Simulation summary

Hf₂SiAsTe₂ (No. 115)
functional: r2SCAN+rVV10
crystallographic density Dx: 8.63 g/cm³
decomposition energy (negative if stable): 40 meV atom⁻¹
cohesive energy: 5.22 eV/atom
density of states at the Fermi level: 0.21 per eV per atom

ordered Rb₀.₅K₀.₅IO₃ (No. 146)
functional: DFT (r2SCAN)
frequency of the highest optical mode at q = 0 neglecting LO–TO splitting: 795 cm-1
differential Raman cross-section per unit volume of the most intense peak between 700 and 1400 cm⁻¹: 1065.6 10⁻⁹ per cm and steradian
total Raman efficiency S_tot in the 700–1400 cm⁻¹ window without LO lines: 2212.2 10⁻⁹ per cm and steradian
Raman area ratio A_peak/A_total (strongest peak within 700–1400 cm⁻¹ over full spectrum): 38 %

YTiSi (No. 129)
functional: DFT (r2SCAN)
magnetization M: 0.15 μB/atom

SrCd2Sb2 (P-3m1)
functional: r2SCAN+rVV10
lowest optical phonon frequency ω_opt(Γ): 46 cm-1
maximum phonon frequency ω_max at Γ (with NAC): 164 cm-1
mean wavenumber of the polar vibrational modes: 124 cm-1

Hg₂SiTe₄ (No. 82)
functional: hybrid DFT (HSE06)
calculated Eg (direct): 1.30 eV
crystallographic density Dx: 6.78 g/cm³
decomposition energy (negative if stable): 2 meV atom⁻¹

ordered CuGaSe₁.₅S₀.₅ (No. 5)
functional: DFT (r2SCAN)
electronic dielectric permittivity εel (r2SCAN meta-GGA): 8.76

SrRh₂Sb₂ (No. 139)
functional: DFT (r2SCAN)
remark: the magnetic order is undecided
maximum atomic magnetic moment μ_max: 0.38 μB
magnetisation μ0M: 0.09 T
absolute value of the spin polarization at EF: 8 %
min(E_non-FM) − EFM: 1.2 meV per magnetic atom

NdAgTe2 (P21212)
functional: DFT (r2SCAN)
formation energy: -1.10 eV/atom